DFT results

crystal; case; method; N effective coordination number; mean bond length of nitrogen atoms [Å]
wurtzite Al0.67Sc0.33N with Be on 6.25% of the cation sites and compensating vacancies on 2.08% of the N sites; stress-free, one quasi-random Al29Sc16Be3N47 cell; r2SCAN+rVV10; 3.7; 1.924
rock salt AlN with Zn on 16.7% of the cation sites and Ta on 8.33% of the cation sites; stress-free, one quasi-random Al36Zn8Ta4N48 cell; r2SCAN+rVV10; 5.7; 2.053